Fe₄PtNi [P6/mmm] by DFT (PBEsol) (remark: doubtful) -> magnetocrystalline anisotropy (positive for an easy axis) -0.418 meV/atom, magnetocrystalline anisotropy per volume (positive for an easy axis) -5.859 MJ/m³